Simulation summary

r2SCAN predicts that Am2Ti2O5S2 (I4/mmm) has a n(Am 6d) per atom summed over filled states of 1.4, an occupied Am 6d band centre relative to E_F of -3.85 eV, a n(Am 5f) per atom summed over filled states of 6.3, an occupied Am 5f band centre relative to E_F of -1.00 eV, a n(Ti 3d) per atom summed over filled states of 2.0 and an occupied Ti 3d band centre relative to E_F of -5.54 eV.